Computed values

r²SCAN+rVV10 gives an unsupported 6-cation-layer (110) slab cleaved from ferroelectric o-HfO2 (Pca21) (polar axis [001], no adsorbates) (remark: not checked against measurements) a tensile surface stress along the 5.04 Å in-plane lattice vector (compression negative) of -2.81 N/m, a τ⊥ (surface stress normal to the 5.04 Å cell edge, tension positive) of 0.74 N/m and a magnitude of the shear component of the surface stress along the 5.04 Å axis of 0.01 N/m.